DFT results

| formula | space group | method | elastic constant (C16) [GPa] |
|---|---|---|---|
| scheelite-type YAsO₄ | I4₁/a | r2SCAN meta-GGA | 25.4 |